Calculated properties

Ti2AlC (space group P63/mmc), P migration by the interstitial mechanism | RPBE on rescaled r2SCAN geometries (remark: not checked against measurements) | migration barrier for 3D diffusion without ZPE correction 5.02 eV | activation energy for three-dimensional migration including r2SCAN zero-point energy 5.02 eV